Calculated properties

O vacancy near the amorphous Al2O3/amorphous InGa3Zn2O8 interface, 2.6 Å into the amorphous InGa3Zn2O8 from interface 1, total charge +1, reaction: H in the O vacancy → the vacancy + H on a nearby anion
functional: HSE06
remark: one path at one site in one model; not checked against measurements
forward reaction barrier: 0.93 eV